Relaxed structures from a DFT study of Be on In's site in InP (F-43m)

They can include metastable forms, forms that only their symmetry keeps from distorting, and reference structures, such as a clean host or a free molecule. Many lattices were held, and may come from another functional. Learned potentials proposed many of the starting structures, and made any amorphous part.

A supercell with the defect (1 Be, 31 In and 32 P atoms, charge -1), relaxed in r2SCAN:
64
Lattice="0 0 11.8134 0 11.8135 0 -11.8135 0 0" pbc="T T T"
In -5.907 0.001 0
In -8.796 3.021 0.019
Be -5.894 5.895 0.013
In 0 5.907 0
In -3.021 8.797 0.02
P -7.235 4.596 1.312
P -4.595 7.236 1.311
P -10.316 1.502 1.464
P -4.435 1.494 1.471
P -1.494 4.436 1.472
P -10.328 7.382 1.476
P -7.382 10.329 1.476
P -1.501 10.317 1.464
In -8.858 0.007 2.944
In -2.965 0.007 2.942
In -5.945 3.027 2.879
In -0.006 2.966 2.941
In -8.796 5.888 2.887
In -3.027 5.945 2.88
In -5.888 8.797 2.886
In -0.006 8.858 2.944
P -7.371 1.499 4.408
P -1.477 1.478 4.43
P -10.317 4.443 4.406
P -4.435 4.435 4.413
P -7.38 7.381 4.425
P -1.499 7.372 4.408
P -10.332 10.333 4.431
P -4.443 10.317 4.406
In -5.909 0.001 5.906
In 0 0.001 5.906
In -8.858 2.963 5.901
In -2.966 2.966 5.901
In -5.906 5.907 5.906
In -0.001 5.909 5.906
In -8.853 8.855 5.913
In -2.963 8.859 5.9
P -10.333 1.477 7.387
P -4.443 1.502 7.405
P -7.382 4.431 7.392
P -1.502 4.444 7.404
P -10.308 7.364 7.412
P -4.431 7.382 7.392
P -7.363 10.309 7.413
P -1.476 10.333 7.388
In -2.963 0.007 8.862
In -5.888 3.021 8.925
In -0.006 2.964 8.862
In -8.786 5.932 8.934
In -3.021 5.889 8.925
In -5.931 8.787 8.934
In -11.807 8.855 8.867
In -8.854 11.808 8.866
P -7.38 1.483 10.34
P -1.498 1.499 10.349
P -10.329 4.432 10.338
P -1.482 7.381 10.34
P -4.43 10.329 10.338
P -10.307 10.309 10.357
P -4.595 4.596 10.487
P -7.208 7.209 10.512
In 0 0.001 11.812
In -3.026 3.027 11.776
In -8.786 8.787 11.789

A supercell with the defect (1 Be, 31 In and 32 P atoms, charge -1), relaxed in HSE06:
64
Lattice="0 0 11.8134 0 11.8135 0 -11.8135 0 0" pbc="T T T"
In -5.907 0.001 0
In -8.796 3.021 0.019
Be -5.894 5.895 0.013
In 0 5.907 0
In -3.021 8.797 0.02
P -7.235 4.596 1.312
P -4.595 7.236 1.311
P -10.316 1.502 1.464
P -4.435 1.494 1.471
P -1.494 4.436 1.472
P -10.328 7.382 1.476
P -7.382 10.329 1.476
P -1.501 10.317 1.464
In -8.858 0.007 2.944
In -2.965 0.007 2.942
In -5.945 3.027 2.879
In -0.006 2.966 2.941
In -8.796 5.888 2.887
In -3.027 5.945 2.88
In -5.888 8.797 2.886
In -0.006 8.858 2.944
P -7.371 1.499 4.408
P -1.477 1.478 4.43
P -10.317 4.443 4.406
P -4.435 4.435 4.413
P -7.38 7.381 4.425
P -1.499 7.372 4.408
P -10.332 10.333 4.431
P -4.443 10.317 4.406
In -5.909 0.001 5.906
In 0 0.001 5.906
In -8.858 2.963 5.901
In -2.966 2.966 5.901
In -5.906 5.907 5.906
In -0.001 5.909 5.906
In -8.853 8.855 5.913
In -2.963 8.859 5.9
P -10.333 1.477 7.387
P -4.443 1.502 7.405
P -7.382 4.431 7.392
P -1.502 4.444 7.404
P -10.308 7.364 7.412
P -4.431 7.382 7.392
P -7.363 10.309 7.413
P -1.476 10.333 7.388
In -2.963 0.007 8.862
In -5.888 3.021 8.925
In -0.006 2.964 8.862
In -8.786 5.932 8.934
In -3.021 5.889 8.925
In -5.931 8.787 8.934
In -11.807 8.855 8.867
In -8.854 11.808 8.866
P -7.38 1.483 10.34
P -1.498 1.499 10.349
P -10.329 4.432 10.338
P -1.482 7.381 10.34
P -4.43 10.329 10.338
P -10.307 10.309 10.357
P -4.595 4.596 10.487
P -7.208 7.209 10.512
In 0 0.001 11.812
In -3.026 3.027 11.776
In -8.786 8.787 11.789

A supercell with the defect (1 Be, 31 In and 32 P atoms, charge -1), relaxed in PBEsol:
64
Lattice="0 0 11.8134 0 11.8135 0 -11.8135 0 0" pbc="T T T"
In -5.906 0.001 0
In -8.796 3.022 0.019
Be -5.888 5.888 0.019
In 0 5.907 0
In -3.021 8.797 0.02
P -7.232 4.602 1.305
P -4.601 7.232 1.306
P -10.316 1.504 1.463
P -4.436 1.496 1.471
P -1.496 4.437 1.471
P -10.328 7.383 1.475
P -7.382 10.329 1.476
P -1.502 10.318 1.463
In -8.859 0.007 2.943
In -2.966 0.007 2.941
In -5.948 3.029 2.878
In -0.007 2.967 2.941
In -8.795 5.888 2.885
In -3.028 5.947 2.879
In -5.888 8.795 2.886
In -0.006 8.86 2.943
P -7.372 1.501 4.406
P -1.478 1.478 4.429
P -10.317 4.445 4.404
P -4.437 4.437 4.41
P -7.38 7.38 4.424
P -1.5 7.373 4.406
P -10.331 10.332 4.431
P -4.444 10.317 4.404
In -5.909 0.001 5.905
In 0 0 5.906
In -8.859 2.965 5.9
In -2.967 2.967 5.9
In -5.906 5.907 5.907
In -0.001 5.91 5.906
In -8.852 8.854 5.916
In -2.963 8.86 5.901
P -10.332 1.477 7.387
P -4.444 1.503 7.404
P -7.383 4.433 7.393
P -1.503 4.445 7.404
P -10.307 7.362 7.414
P -4.431 7.383 7.392
P -7.36 10.307 7.414
P -1.475 10.333 7.389
In -2.964 0.007 8.861
In -5.888 3.022 8.925
In -0.007 2.964 8.861
In -8.783 5.934 8.938
In -3.021 5.888 8.925
In -5.932 8.783 8.938
In -11.804 8.855 8.869
In -8.853 11.806 8.866
P -7.38 1.483 10.34
P -1.5 1.501 10.348
P -10.328 4.432 10.337
P -1.482 7.381 10.341
P -4.431 10.329 10.338
P -10.305 10.308 10.36
P -4.6 4.601 10.489
P -7.196 7.198 10.524
In -0.001 0.002 11.811
In -3.027 3.028 11.774
In -8.782 8.784 11.788

A supercell with the defect (1 Be, 31 In and 32 P atoms, charge -1), relaxed in RPBE:
64
Lattice="0 0 11.8134 0 11.8135 0 -11.8135 0 0" pbc="T T T"
In -5.907 0.001 0
In -8.791 3.026 0.022
Be -5.888 5.888 0.019
In -0.001 5.907 0
In -3.025 8.792 0.021
P -7.221 4.611 1.297
P -4.61 7.22 1.296
P -10.314 1.505 1.461
P -4.436 1.496 1.471
P -1.495 4.435 1.472
P -10.328 7.383 1.475
P -7.382 10.328 1.476
P -1.505 10.315 1.461
In -8.859 0.006 2.943
In -2.966 0.007 2.941
In -5.948 3.032 2.875
In -0.006 2.966 2.941
In -8.791 5.888 2.882
In -3.032 5.947 2.876
In -5.884 8.792 2.881
In -0.006 8.86 2.943
P -7.371 1.503 4.405
P -1.478 1.478 4.429
P -10.314 4.447 4.402
P -4.436 4.435 4.411
P -7.38 7.382 4.424
P -1.503 7.371 4.404
P -10.332 10.332 4.431
P -4.445 10.315 4.402
In -5.91 0.002 5.905
In -0.001 0.001 5.906
In -8.859 2.966 5.9
In -2.967 2.966 5.902
In -5.906 5.907 5.906
In -0.002 5.911 5.905
In -8.853 8.854 5.916
In -2.964 8.86 5.901
P -10.333 1.478 7.387
P -4.446 1.505 7.406
P -7.382 4.432 7.393
P -1.505 4.447 7.406
P -10.305 7.36 7.416
P -4.431 7.383 7.393
P -7.359 10.306 7.417
P -1.476 10.333 7.388
In -2.965 0.007 8.861
In -5.885 3.026 8.929
In -0.007 2.965 8.861
In -8.778 5.937 8.942
In -3.025 5.887 8.93
In -5.936 8.778 8.942
In -11.804 8.855 8.868
In -8.854 11.808 8.866
P -7.381 1.484 10.34
P -1.503 1.503 10.349
P -10.327 4.432 10.338
P -1.482 7.382 10.339
P -4.431 10.328 10.338
P -10.303 10.307 10.361
P -4.61 4.611 10.5
P -7.186 7.187 10.534
In -0.002 0.002 11.81
In -3.032 3.032 11.773
In -8.778 8.778 11.784
